Simulation summary

| Compound | Case | Theory | Remark | Vibrational frequency in the harmonic approximation [cm^-1] |
|---|---|---|---|---|
| a-SiO2 with 4.1 surface OH sites per nm² | band of the O-H stretch of hydrogen-bonded OH bonded to Si (one mode per cell) at the reacting site after the step O-H* + O-MoOCl3* → (O)2MoOCl2* + HCl (earlier: MoOCl4 binds at O-H and loses Cl as HCl), cell area 1.5 nm² | rev-vdW-DF2 | such values missed their lab check in r2SCAN+rVV10; one small patch, and a learned potential made the glass; the product may have lower forms | 3372 |